B2GP-PLYP-D3(BJ)//ωB97X-D3(BJ) run on formation of rearranged CF3CH2⁺ from CF3CH2CHF2 by electron impact in the gas phase (other products: CHF2 + 2e⁻), parent molecule: 1,1,1,3,3-pentafluoropropane (remark: this method's mean absolute error is over its lab check's limit) finished: E_th (thermochemical, 0 K) = 12.92 eV
PBE0-D3(BJ)//ωB97X-D3(BJ) run on reaction BOF(g) + e⁻ → BO⁻(g) + F(g) (remark: not checked against measurements) finished: E_th (thermochemical, 0 K) = 4.39 eV
ωB97M-V//ωB97X-D3(BJ) run on gas-phase ion-pair formation e⁻ + TiCl3(OSiMe3) → TiCl2(OSiMe3)⁺ (rearranged) + Cl⁻ + e⁻ (remark: not checked against measurements) finished: E_th (thermochemical, 0 K) = 7.96 eV
B2GP-PLYP-D3(BJ)//ωB97X-D3(BJ) run on gas-phase dissociative ionization e⁻ + TiCpH → TiH + Cp⁺ + 2 e⁻ (remark: not checked against measurements) finished: E_th (thermochemical, 0 K) = 12.69 eV
ωB97M-V//ωB97X-D3(BJ) run on gas-phase dissociative electron attachment e⁻ + SiMe → Si⁻ + CH3 (remark: not checked against measurements) finished: E_th (thermochemical, 0 K) = 1.75 eV
PBE0-D3(BJ)//ωB97X-D3(BJ) run on gas-phase dissociative ionization e⁻ + SiMeCl3 → SiMeCl2 + Cl⁺ + 2 e⁻ (remark: not checked against measurements) finished: E_th (thermochemical, 0 K) = 17.66 eV
B2GP-PLYP-D3(BJ)//ωB97X-D3(BJ) run on gas-phase dissociative ionization e⁻ + n-C4H10 → nPr + CH3⁺ + 2 e⁻, parent molecule: butane (remark: this method's mean absolute error is over its lab check's limit) finished: E_th (thermochemical, 0 K) = 13.43 eV
PBE0-D3(BJ)//ωB97X-D3(BJ) run on cleavage of the AlH2–vinyl bond upon electron attachment to the isolated molecule to give the AlH2⁻ anion and C2H3 (remark: not checked against measurements) finished: E_th (thermochemical, 0 K) = 2.72 eV
PBE0-D3(BJ)//ωB97X-D3(BJ) run on the gas-phase dissociative ionization e⁻ + SiOBr2 → SiBr2 + O⁺ + 2 e⁻ (remark: not checked against measurements) finished: E_th (thermochemical, 0 K) = 19.14 eV
PBE0-D3(BJ)//ωB97X-D3(BJ) run on gas-phase dissociative electron attachment e⁻ + Me-amd → CH3NCNCH3⁻ + CH3, parent molecule: the neutral radical of the N,N'-dimethylacetamidinato ligand (remark: not checked against measurements) finished: E_th (thermochemical, 0 K) = 1.70 eV
PBE0-D3(BJ)//ωB97X-D3(BJ) run on the gas-phase dissociative ionization e⁻ + RuMeF3 → RuF3 + CH3⁺ + 2 e⁻ (remark: not checked against measurements; a ground state's spin is unsure) finished: E_th (thermochemical, 0 K) = 12.03 eV
B2GP-PLYP-D3(BJ)//ωB97X-D3(BJ) run on gas-phase ion-pair formation e⁻ + GeMeEt → GeEt⁺ + CH3⁻ + e⁻ (remark: not checked against measurements) finished: E_th (thermochemical, 0 K) = 9.56 eV
B2GP-PLYP-D3(BJ)//ωB97X-D3(BJ) run on gas-phase dissociative electron attachment e⁻ + Al(acac)3 → Al(acac)2 + acac⁻, acac: acetylacetonato (remark: not checked against measurements) finished: E_th (thermochemical, 0 K) = 1.90 eV
B2GP-PLYP-D3(BJ)//ωB97X-D3(BJ) run on gas-phase dissociative electron attachment e⁻ + SiH2(OEt) → SiH(OEt) + H⁻ (remark: not checked against measurements) finished: E_th (thermochemical, 0 K) = 1.80 eV
PBE0-D3(BJ)//ωB97X-D3(BJ) run on gas-phase dissociative ionization e⁻ + IrCp(CO)(CNMe) → Ir(CO)(CNMe) + Cp⁺ + 2 e⁻, CNMe: methyl isocyanide (remark: not checked against measurements) finished: E_th (thermochemical, 0 K) = 12.10 eV
r²SCAN-D4//ωB97X-D3(BJ) run on gas-phase DEA channel SiCl2(OH2) + e⁻ → SiCl2⁻ + H2O (remark: not checked against measurements) finished: E_th (thermochemical, 0 K) = -0.85 eV